DFT results

Within r2SCAN meta-GGA, SrZnSi in P-6m2, No. 187 is found to have an atomic volume of 24.0 A^3/atom.